Calculated properties

Task: estimate the r2SCAN+U result for triclinic CrKO3Rb in No. 2.
Answer: energy above hull (E_hull) 19 meV atom⁻¹ and ρ 3.84 g cm⁻³

Q: What does DFT (r2SCAN) give for Ti3WCo2 in P4/mmm?
A: The plasma frequency is 4.58 eV, the Fermi velocity vF (rms) is 4.03 ×10⁵ m/s, the product of resistivity and mean free path is 9.92 ×10⁻¹⁶ Ω m², the minimum unscreened plasma frequency is 3.59 eV, the largest principal value of ωp is 5.00 eV and the ρ × λ (best axis) is 8.46 ×10⁻¹⁶ Ω m².

Task: estimate the r2SCAN+rVV10 result for Rb2AgSrCl5 in Cmc21.
Answer: mean atoms-in-molecules (AIM) charge on Rb 0.86 e, mean atoms-in-molecules (AIM) charge on Ag 0.55 e, mean atoms-in-molecules (AIM) charge on Sr 1.62 e and mean atoms-in-molecules (AIM) charge on Cl -0.78 e

Q: What does r2SCAN+U give for rhombohedral Co2O24P6TeTi3 in No. 146?
A: The ⟨V_Bader⟩(Co) is 11.1 Å³, the ⟨V_Bader⟩(Ti) is 7.5 Å³, the ⟨V_Bader⟩(P) is 2.8 Å³, the ⟨V_Bader⟩(Te) is 14.6 Å³ and the ⟨V_Bader⟩(O) is 15.2 Å³.